First-principles data

NbSc2C2 in R-3m by r2SCAN → electrons per atom (filled shells, Sc 3d) 1.8, band centre from the Fermi level (filled shells, Sc 3d) -2.06 eV, electrons per atom (filled shells, Nb 4d) 3.8, electrons per atom (filled shells, C 2p) 3.3, band centre from the Fermi level (filled shells, C 2p) -3.13 eV
Mg2Cu6P5 in I4/mmm by r2SCAN → electrons per atom (filled shells, Cu 3d) 9.7, band centre from the Fermi level (filled shells, Cu 3d) -3.92 eV, electrons per atom (filled shells, P 3p) 4.3, band centre from the Fermi level (filled shells, P 3p) -5.02 eV
NH4Ti(C2O4)2·2H2O in P6422 by r2SCAN+U+rVV10 → electrons per atom (filled shells, C 2p) 1.4, band centre from the valence band top (filled shells, C 2p) -7.03 eV, electrons per atom (filled shells, O 2p) 4.7, band centre from the valence band top (filled shells, O 2p) -5.02 eV
Ga2RhRuY in I-4m2 by r2SCAN → electrons per atom (filled shells, Y 4d) 1.7, band centre from the Fermi level (filled shells, Y 4d) -2.59 eV, electrons per atom (filled shells, Ru 4d) 7.5, band centre from the Fermi level (filled shells, Ru 4d) -1.92 eV, electrons per atom (filled shells, Rh 4d) 8.4, band centre from the Fermi level (filled shells, Rh 4d) -2.43 eV
Tl3In3CrBr8 in C2/m by r2SCAN+U+rVV10 → electrons per atom (filled shells, Tl 6s) 1.9, band centre from the valence band top (filled shells, Tl 6s) -4.59 eV, electrons per atom (filled shells, Tl 6p) 0.8, electrons per atom (filled shells, In 5s) 1.9, band centre from the valence band top (filled shells, In 5s) -2.82 eV, electrons per atom (filled shells, In 5p) 0.8
YCuGe2 in P21/m by r2SCAN → electrons per atom (filled shells, Y 4d) 2.2, band centre from the Fermi level (filled shells, Y 4d) -3.17 eV, electrons per atom (filled shells, Cu 3d) 9.7, band centre from the Fermi level (filled shells, Cu 3d) -3.88 eV, electrons per atom (filled shells, Ge 4s) 1.4, band centre from the Fermi level (filled shells, Ge 4s) -9.54 eV
TiCdAg2S4 in I-42m by r2SCAN → electrons per atom (filled shells, Ag 4d) 9.8, band centre from the valence band top (filled shells, Ag 4d) -3.11 eV, electrons per atom (filled shells, Cd 4d) 10, band centre from the valence band top (filled shells, Cd 4d) -8.29 eV, electrons per atom (filled shells, Ti 3d) 2.6, band centre from the valence band top (filled shells, Ti 3d) -2.55 eV
In9Mg2Sr in P4/mmm by r2SCAN → electrons per atom (filled shells, In 5s) 1.3, band centre from the Fermi level (filled shells, In 5s) -4.97 eV, electrons per atom (filled shells, In 5p) 2.1, band centre from the Fermi level (filled shells, In 5p) -3.11 eV
C2H13B11KNO in C2/m by r2SCAN+rVV10 → electrons per atom (filled shells, K 3p) 6.0, band centre from the valence band top (filled shells, K 3p) -11.85 eV, electrons per atom (filled shells, B 2p) 2.3, band centre from the valence band top (filled shells, B 2p) -2.92 eV, electrons per atom (filled shells, C 2p) 2.4, band centre from the valence band top (filled shells, C 2p) -5.78 eV
Zn11IrY in C2/m by r2SCAN → electrons per atom (filled shells, Y 4d) 2.9, band centre from the Fermi level (filled shells, Y 4d) -2.30 eV, electrons per atom (filled shells, Ir 5d) 8.6, band centre from the Fermi level (filled shells, Ir 5d) -2.86 eV, electrons per atom (filled shells, Zn 3d) 10, band centre from the Fermi level (filled shells, Zn 3d) -7.69 eV
Ag4SbSe4 in C2/m by r2SCAN+rVV10 → electrons per atom (filled shells, Ag 4d) 9.8, band centre from the Fermi level (filled shells, Ag 4d) -4.02 eV, electrons per atom (filled shells, Sb 5s) 1.8, band centre from the Fermi level (filled shells, Sb 5s) -8.87 eV, electrons per atom (filled shells, Sb 5p) 2.5, electrons per atom (filled shells, Se 4p) 4.7
CrY6Ge2S14 in P1 by r2SCAN → electrons per atom (filled shells, Y 4d) 1.7, electrons per atom (filled shells, Cr 3d) 4.8, band centre from the valence band top (filled shells, Cr 3d) -2.43 eV, electrons per atom (filled shells, Ge 4s) 1.2, band centre from the valence band top (filled shells, Ge 4s) -11.83 eV, electrons per atom (filled shells, Ge 4p) 2.2
CuRh5La8 in I-4 by r2SCAN → electrons per atom (filled shells, Cu 3d) 9.7, band centre from the Fermi level (filled shells, Cu 3d) -3.41 eV
ZnRbCsI4 in P21/m by r2SCAN+rVV10 → electrons per atom (filled shells, Cs 5p) 6.0, band centre from the valence band top (filled shells, Cs 5p) -7.46 eV, electrons per atom (filled shells, Rb 4p) 6.0, band centre from the valence band top (filled shells, Rb 4p) -9.96 eV, electrons per atom (filled shells, Zn 3d) 10, band centre from the valence band top (filled shells, Zn 3d) -6.02 eV
SnRh2Ca2 in Immm by r2SCAN → electrons per atom (filled shells, Rh 4d) 8.7, band centre from the Fermi level (filled shells, Rh 4d) -2.05 eV, electrons per atom (filled shells, Sn 5s) 1.6, band centre from the Fermi level (filled shells, Sn 5s) -7.85 eV, electrons per atom (filled shells, Sn 5p) 3.0, band centre from the Fermi level (filled shells, Sn 5p) -3.14 eV
olivine-type YbNaGeO4 by r2SCAN → electrons per atom (filled shells, Ge 4p) 1.0, band centre from the valence band top (filled shells, Ge 4p) -3.98 eV, electrons per atom (filled shells, O 2p) 5.0, band centre from the valence band top (filled shells, O 2p) -2.30 eV
VInSr2O6 in Fm-3m by r2SCAN → electrons per atom (filled shells, In 5s) 0.5, band centre from the valence band top (filled shells, In 5s) -5.82 eV, electrons per atom (filled shells, In 5p) 0.7, band centre from the valence band top (filled shells, In 5p) -3.63 eV, electrons per atom (filled shells, V 3d) 2.8, band centre from the valence band top (filled shells, V 3d) -3.77 eV
CaLa3VO8 in Cmcm by r2SCAN → electrons per atom (filled shells, La 5d) 1.2, band centre from the valence band top (filled shells, La 5d) -1.90 eV, electrons per atom (filled shells, La 4f) 0.2, band centre from the valence band top (filled shells, La 4f) -1.03 eV, electrons per atom (filled shells, V 3d) 3.0, band centre from the valence band top (filled shells, V 3d) -3.98 eV
Sc10Sn4N3 in I4/mmm by r2SCAN → electrons per atom (filled shells, Sc 3d) 1.8, band centre from the Fermi level (filled shells, Sc 3d) -2.54 eV, electrons per atom (filled shells, Sn 5s) 1.4, band centre from the Fermi level (filled shells, Sn 5s) -8.22 eV, electrons per atom (filled shells, Sn 5p) 3.4, band centre from the Fermi level (filled shells, Sn 5p) -2.76 eV
Pd3Ba2As2 in P21/c by r2SCAN+rVV10 → electrons per atom (filled shells, As 4p) 4.1, band centre from the Fermi level (filled shells, As 4p) -3.26 eV
Sn2AcTlCl8 in P-1 by r2SCAN+rVV10 → electrons per atom (filled shells, Tl 6s) 1.9, band centre from the valence band top (filled shells, Tl 6s) -3.49 eV, electrons per atom (filled shells, Tl 6p) 0.8, electrons per atom (filled shells, Ac 6d) 1.5, electrons per atom (filled shells, Ac 5f) 0.4, band centre from the valence band top (filled shells, Ac 5f) -2.23 eV
InCa4Ge3 in Pmm2 by r2SCAN → electrons per atom (filled shells, Ge 4p) 3.6, band centre from the Fermi level (filled shells, Ge 4p) -2.30 eV
C10H14Cl2N10O in P2/c by r2SCAN+rVV10 → electrons per atom (filled shells, C 2p) 2.3, band centre from the valence band top (filled shells, C 2p) -5.79 eV, electrons per atom (filled shells, H 1s) 0.5, band centre from the valence band top (filled shells, H 1s) -7.15 eV, electrons per atom (filled shells, O 2p) 5.0, band centre from the valence band top (filled shells, O 2p) -4.35 eV
InCd2LiSe4 in Cm by r2SCAN+rVV10 → electrons per atom (filled shells, Cd 4d) 10, band centre from the valence band top (filled shells, Cd 4d) -7.75 eV, electrons per atom (filled shells, In 5s) 1.0, band centre from the valence band top (filled shells, In 5s) -5.90 eV, electrons per atom (filled shells, In 5p) 1.6, electrons per atom (filled shells, Se 4p) 5.0